{"compound": "CSc3Zn", "space_group": "Cmcm", "system": "lattice fixed to that of Sc3ZnO", "method": "HSE", "D(E) averaged from about 0.2 eV below to about 0.2 eV above EF [states/eV per atom]": 0.774}
{"compound": "Mg3Pt3Zn2", "space_group": "Immm", "method": "LAK", "D(E) averaged from about 0.2 eV below to about 0.2 eV above EF [states/eV per atom]": 0.231}
{"compound": "Ag4Au5Bi", "space_group": "P3m1", "system": "lattice fixed to that of Au5In4Bi", "method": "LDA+SOC", "D(E) averaged from about 0.2 eV below to about 0.2 eV above EF [states/eV per atom]": 0.363}
{"compound": "MgRh2Si2Y", "space_group": "P-3m1", "method": "r²SCAN", "D(E) averaged from about 0.2 eV below to about 0.2 eV above EF [states/eV per atom]": 0.390, "Voigt–Reuss–Hill shear modulus [GPa]": 66.23, "polycrystalline Young's modulus (Hill) [GPa]": 168.4, "second-order elastic constant C11 [GPa]": 244.5, "second-order elastic constant C12 [GPa]": 94.78, "second-order elastic constant C13 [GPa]": 65.73}
{"compound": "InPd2Pt6", "space_group": "Imm2", "method": "optB88-vdW", "D(E) averaged from about 0.2 eV below to about 0.2 eV above EF [states/eV per atom]": 1.046}
{"compound": "S2V", "space_group": "P4_2/mnm", "method": "r²SCAN", "D(E) averaged from about 0.2 eV below to about 0.2 eV above EF [states/eV per atom]": 0.808}
{"compound": "CuIn5Ni2", "space_group": "Imm2", "system": "at a pressure of 12 GPa", "method": "N12", "D(E) averaged from about 0.2 eV below to about 0.2 eV above EF [states/eV per atom]": 0.373}
{"compound": "PdV5", "space_group": "C2/m", "method": "GGA-PBEsol", "D(E) averaged from about 0.2 eV below to about 0.2 eV above EF [states/eV per atom]": 0.910, "Voigt–Reuss–Hill shear modulus [GPa]": 72.18, "polycrystalline Young's modulus (Hill) [GPa]": 194.2, "Voigt-Reuss-Hill Poisson ratio ν_VRH": 0.345, "longitudinal sound velocity vl (polycrystalline) [km/s]": 6.337, "transverse sound velocity vt of the polycrystalline aggregate [km/s]": 3.083}
{"compound": "Ir3Nb2", "space_group": "I4/mmm", "method": "r²SCAN", "D(E) averaged from about 0.2 eV below to about 0.2 eV above EF [states/eV per atom]": 0.823}
{"compound": "CrMoV8", "space_group": "C2/m", "method": "GGA-PBEsol", "D(E) averaged from about 0.2 eV below to about 0.2 eV above EF [states/eV per atom]": 1.364, "Voigt–Reuss–Hill shear modulus [GPa]": 44.46, "polycrystalline Young's modulus (Hill) [GPa]": 124.7, "Voigt-Reuss-Hill Poisson ratio ν_VRH": 0.402, "longitudinal sound velocity vl (polycrystalline) [km/s]": 6.179, "transverse sound velocity vt of the polycrystalline aggregate [km/s]": 2.499}
{"compound": "RhTi", "space_group": "P4/mmm", "system": "uniaxially strained by +3% along [001]", "method": "r²SCAN", "remark": "doubtful: the average over energy may be far from the value at the Fermi level itself, and can even change the other way", "D(E) averaged from about 0.2 eV below to about 0.2 eV above EF [states/eV per atom]": 1.128}
{"compound": "CaPt2GaPb", "space_group": "P4/nmm", "system": "-2.4% biaxial strain in the (001) plane, other dimensions held", "method": "r²SCAN", "D(E) averaged from about 0.2 eV below to about 0.2 eV above EF [states/eV per atom]": 0.440, "average in-plane stress (tensile positive) [GPa]": -5.118}
{"compound": "Co3Ge3PdSi", "space_group": "Cm", "system": "-0.8% (100) biaxial strain", "method": "HSE", "D(E) averaged from about 0.2 eV below to about 0.2 eV above EF [states/eV per atom]": 0.255, "E_strain [meV/atom]": 1.161, "average in-plane stress (tensile positive) [GPa]": -1.847}
{"compound": "Ti2Pt3Ni3", "space_group": "Pmmm", "system": "+1% uniaxial strain along [010], other dimensions held", "method": "GGA-PBEsol", "remark": "doubtful: the average over energy may be far from the value at the Fermi level itself, and can even change the other way", "D(E) averaged from about 0.2 eV below to about 0.2 eV above EF [states/eV per atom]": 0.340}
{"compound": "Pd8Te", "space_group": "I4/mmm", "system": "uniaxially strained by +1.5% along [110]", "method": "r²SCAN", "D(E) averaged from about 0.2 eV below to about 0.2 eV above EF [states/eV per atom]": 0.997, "E_strain [meV/atom]": 0.179, "applied uniaxial stress (σ > 0 for tension) [GPa]": 0.351}
{"compound": "GeSc2Te4", "space_group": "R-3m", "method": "r2SCAN+rVV10", "D(E) averaged from about 0.2 eV below to about 0.2 eV above EF [states/eV per atom]": 0.742, "energy relative to the R3m phase [meV/atom]": 627.8}
{"compound": "AgCu4Ru2", "space_group": "R3m", "system": "+0.75% (0001) biaxial strain", "method": "GGA-PBEsol", "D(E) averaged from about 0.2 eV below to about 0.2 eV above EF [states/eV per atom]": 0.860, "E_strain [meV/atom]": 1.734, "average in-plane stress (tensile positive) [GPa]": 2.989}
{"compound": "Ag4In3", "space_group": "I4/mmm", "method": "LDA", "remark": "doubtful", "D(E) averaged from about 0.2 eV below to about 0.2 eV above EF [states/eV per atom]": 0.269}
{"compound": "Ge2Ir5Si3", "space_group": "P2/m", "system": "at a pressure of 4.5 GPa", "method": "revTPSS", "D(E) averaged from about 0.2 eV below to about 0.2 eV above EF [states/eV per atom]": 0.343}
{"compound": "Au2Nb3", "space_group": "I4/mmm", "system": "uniaxially strained by +3% along [001]", "method": "GGA-PBEsol", "D(E) averaged from about 0.2 eV below to about 0.2 eV above EF [states/eV per atom]": 0.704, "E_strain [meV/atom]": 8.301, "applied uniaxial stress (σ > 0 for tension) [GPa]": 4.867}
{"compound": "SnTi3", "space_group": "Pm-3m", "system": "shear strain of +1.12% between the [110] and [001] directions", "method": "AM05", "D(E) averaged from about 0.2 eV below to about 0.2 eV above EF [states/eV per atom]": 1.491, "E_strain [meV/atom]": 0.642, "tangential stress [GPa]": 1.056}
{"compound": "Br6CrCs2", "space_group": "Fm-3m", "method": "MS-B86bl", "D(E) averaged from about 0.2 eV below to about 0.2 eV above EF [states/eV per atom]": 1.659, "spin polarisation near the Fermi level [%]": 53.19, "maximum local spin moment [Bohr magnetons]": 2.815}
{"compound": "CMgSn3", "space_group": "Pm-3m", "method": "LDA", "D(E) averaged from about 0.2 eV below to about 0.2 eV above EF [states/eV per atom]": 0.632}
{"compound": "PtTa8", "space_group": "I4/mmm", "method": "WC", "D(E) averaged from about 0.2 eV below to about 0.2 eV above EF [states/eV per atom]": 0.768}
{"compound": "BaN2Zr", "space_group": "R-3m", "method": "BEEF-vdW", "D(E) averaged from about 0.2 eV below to about 0.2 eV above EF [states/eV per atom]": 0.136}
{"compound": "InMn5", "space_group": "Cmmm", "method": "GGA-PBEsol", "D(E) averaged from about 0.2 eV below to about 0.2 eV above EF [states/eV per atom]": 1.009, "spin polarisation near the Fermi level [%]": 1.48, "maximum local spin moment [Bohr magnetons]": 3.030}
{"compound": "Ag5Sc", "space_group": "C2/m", "method": "HISS+SOC", "D(E) averaged from about 0.2 eV below to about 0.2 eV above EF [states/eV per atom]": 0.369}
{"compound": "InNTi2 MAX phase", "method": "v2-sregTM", "D(E) averaged from about 0.2 eV below to about 0.2 eV above EF [states/eV per atom]": 0.553}
{"compound": "C2CrN2Nb3", "space_group": "P3m1", "method": "r²SCAN", "D(E) averaged from about 0.2 eV below to about 0.2 eV above EF [states/eV per atom]": 0.420, "spin polarisation near the Fermi level [%]": 19.34, "maximum local spin moment [Bohr magnetons]": 2.559}
{"compound": "Nb3Os", "space_group": "P4/mmm", "method": "GGA-PBEsol", "D(E) averaged from about 0.2 eV below to about 0.2 eV above EF [states/eV per atom]": 0.488, "Fermi velocity averaged over the Fermi surface [10⁵ m/s]": 6.153}
{"compound": "SbSe", "space_group": "Imm2", "method": "HSE06+D3(BJ)", "remark": "doubtful: the k-mesh, or the interpolation on it, may be too coarse", "D(E) averaged from about 0.2 eV below to about 0.2 eV above EF [states/eV per atom]": 0.017}
{"compound": "AuCeOS", "space_group": "Cmme", "system": "shear strain of +5.4% between the [010] and [001] directions", "method": "OFR2", "remark": "doubtful: the cells may be in different spin or electronic states, so their differences needn't come from the stated change", "D(E) averaged from about 0.2 eV below to about 0.2 eV above EF [states/eV per atom]": 0.655, "spin polarisation near the Fermi level [%]": 72.11, "maximum local spin moment [Bohr magnetons]": 0.780}